RhBi$_{3}$Te (rhodium bismuth telluride) (space group P2$_{1}$/m, monoclinic) was studied in DFT-HSE06, where its theoretical band gap equals 0.0 eV.

CH$_{3}$NH$_{3}$SnI$_{3}$ (space group Pm, monoclinic) was studied in r2SCAN+rVV10, where its nearest neighbours (N–H) equals 1.02 Å, its nearest neighbours (H–C) equals 1.09 Å, its nearest neighbours (H–I) equals 2.71 Å and its nearest neighbours (Sn–I) equals 2.96 Å.

MgCdSe2 (space group Pc) was studied in r2SCAN+rVV10, where its hole mass (at 7° from a) equals 0.47 m_e, its hole mass (along b) equals 2.6 m_e and its hole mass (at 7° from the normal to the ab plane) equals 3.1 m_e.

Within r2SCAN+rVV10 shifted to the HSE06 gap, Sr$_{2}$PaP$_{3}$ (strontium protactinium phosphide) (space group C2/m, monoclinic) is found to have a theoretical onset above band gap of 0.21 eV, an onset of direct absorption at 10 per μm of 1.83 eV, a direct absorption at 589 nm of 27 per μm and an efficiency of an ideal solar cell 0.5 μm thick by direct absorption of 24.9 %.

Within r2SCAN+rVV10, CsSrCuBr$_{4}$ (cesium strontium copper bromide) (space group P2$_{1}$/m, monoclinic) is found to have a formation energy of -1.7 eV per atom.

Within DFT-r2SCAN, the Ni-Ga-Al compound Ni$_{4}$GaAl$_{3}$ (space group R3, rhombohedral) is found to have a resistivity times mean free path along worst axis of 23.1 ×10⁻¹⁶ Ω m².

Within r2SCAN shifted to the HSE06 gap, Nb$_{2}$O$_{9}$P$_{2}$ (space group Cmce, orthorhombic) is found to have a refractive index at 589 nm (along a) of 2.37, a refractive index at 589 nm (along b) of 6.42 and a refractive index at 589 nm (along c) of 2.97.

Within r2SCAN+U, CeMn(AsO4)2 (space group I-4m2) is found to have a hole mass (in the ab plane) of 7.1 m_e and a hole mass (along c) of 15 m_e.

Within DFT-r2SCAN, Y6Rh2Au (space group Immm) is found to have a states at the Fermi level per eV per atom of its element (Y 4d) of 0.99, a states at the Fermi level per eV per atom of its element (Rh 4d) of 0.40 and a states at the Fermi level per eV per atom of its element (Au 5d) of 0.15.

Within r2SCAN+rVV10, BaSrVS$_{4}$ (barium strontium vanadium sulfide) (space group P2$_{1}$/m, monoclinic) is found to have an electrons per atom (filled shells, Ba 5p) of 6.0, a band centre from the valence band top (filled shells, Ba 5p) of -13.43 eV, an electrons per atom (filled shells, V 3d) of 3.7, a band centre from the valence band top (filled shells, V 3d) of -3.13 eV, an electrons per atom (filled shells, S 3p) of 5.0 and a band centre from the valence band top (filled shells, S 3p) of -3.23 eV.

Within DFT-r2SCAN, the Ca-Zn-Al compound CaZnAl (space group C2/m, monoclinic) is found to have an elastic constant (C46) of 12.8 GPa.

Within DFT-r2SCAN, Y2In5Ge (space group Pmmm) is found to have an electrons per atom (filled shells, Y 4d) of 2.3, a band centre from the Fermi level (filled shells, Y 4d) of -2.44 eV, an electrons per atom (filled shells, In 5s) of 1.1, a band centre from the Fermi level (filled shells, In 5s) of -5.54 eV, an electrons per atom (filled shells, In 5p) of 1.9 and a band centre from the Fermi level (filled shells, In 5p) of -3.27 eV.

Within DFT-HSE06, Ba$_{2}$HoInSe$_{5}$ (barium holmium indium selenide) (space group Cmc2$_{1}$, orthorhombic) (remark: 4f levels left out) is found to have a theoretical least direct gap of 2.05 eV.

BaO$_{6}$ (space group C2/c, monoclinic) was studied in DFT-r2SCAN, where its elastic constant (C11) equals 37.6 GPa, its elastic constant (C12) equals 17.6 GPa, its elastic constant (C13) equals 21.7 GPa, its elastic constant (C22) equals 26.4 GPa, its elastic constant (C23) equals 21.7 GPa and its elastic constant (C33) equals 51.6 GPa.

SrZnSnSe$_{4}$ (strontium zinc tin selenide) (space group Ama2, orthorhombic) was studied in r2SCAN+rVV10, where its mean Bader basin volume (Sr) equals 20.1 Å³, its mean Bader basin volume (Zn) equals 14.8 Å³, its mean Bader basin volume (Sn) equals 19.6 Å³ and its mean Bader basin volume (Se) equals 34.7 Å³.

Within DFT-r2SCAN, the Er-Tl compound Er$_{5}$Tl$_{3}$ (space group P6$_{3}$/mcm, hexagonal) is found to have an absorption of a small sphere in water (400 to 700 nm) of 21 μm²/μm³ and an absorption of a small sphere in water (700 to 1350 nm) of 5.6 μm²/μm³.